When the (10$\bar{1}$0) face of hexagonal Rb$_{3}$Bi is calculated with RPBE (remark: on (10−10), next to Bi and Rb), the E$_{a}$(N$_{2}$(g) dissociative adsorption, RPBE) is 5.26 eV, the dissociative chemisorption energy of N$_{2}$ with fragments on neighbouring sites at the RPBE level is 3.87 eV and the RPBE energy of the N$_{2}$ dissociation transition state relative to the gas-phase molecule and clean surface is 5.261 eV.
When the (0001) surface of Ti4CH3 (space group R-3m) is calculated with RPBE (remark: on the Ti side of (0001), nearest to Ti), the E$_{a}$(N$_{2}$(g) dissociative adsorption, RPBE) is 0.02 eV.
We ran RPBE on the (100) surface of FeCo6Al5 (space group Cmmm) (remark: on (100), next to Al, Co and Fe) and found that its E$_{a}$(N$_{2}$(g) dissociative adsorption, RPBE) is 1.43 eV and its RPBE energy of the N$_{2}$ dissociation transition state relative to the gas-phase molecule and clean surface is 1.434 eV.
When the (10$\bar{1}$1) face of WC-type VN (space group P$\bar{6}$m2) is calculated with RPBE (remark: on the first side of (10−11), nearest to N and V), the E$_{a}$(N$_{2}$(g) dissociative adsorption, RPBE) is 1.35 eV, the dissociation barrier of adsorbed N$_{2}$ (RPBE) is 2.17 eV, the RPBE energy of the N$_{2}$ dissociation transition state relative to the gas-phase molecule and clean surface is 1.35 eV and the dissociative chemisorption energy of N$_{2}$ with fragments on neighbouring sites at the RPBE level is -0.15 eV.
We ran RPBE on the (10$\bar{1}$0) face of hexagonal K$_{3}$Bi (space group P6$_{3}$/mmc) (remark: on (10−10), next to Bi and K) and found that its E$_{a}$(N$_{2}$(g) dissociative adsorption, RPBE) is 5.09 eV, its dissociative chemisorption energy of N$_{2}$ with fragments on neighbouring sites at the RPBE level is 3.90 eV and its RPBE energy of the N$_{2}$ dissociation transition state relative to the gas-phase molecule and clean surface is 5.088 eV.
When the (10$\bar{1}$4) face of Tm$_{2}$GeTe (space group R$\bar{3}$m) is calculated with RPBE (remark: on (10−14), next to Ge and Tm), the E$_{a}$(N$_{2}$(g) dissociative adsorption, RPBE) is 1.77 eV and the dissociative chemisorption energy of N$_{2}$ with fragments on neighbouring sites at the RPBE level is -1.02 eV.
When the (110) face of Ti3P-type Ta$_{3}$Ge is calculated with RPBE (remark: on (110), nearest to Ta), the E$_{a}$(N$_{2}$(g) dissociative adsorption, RPBE) is 0.33 eV.
We ran RPBE on the (010) face of Tb$_{3}$PSe$_{2}$ (space group Immm) (remark: on (010), next to P and Tb) and found that its E$_{a}$(N$_{2}$(g) dissociative adsorption, RPBE) is 2.87 eV and its dissociative chemisorption energy of N$_{2}$ with fragments on neighbouring sites at the RPBE level is -0.17 eV.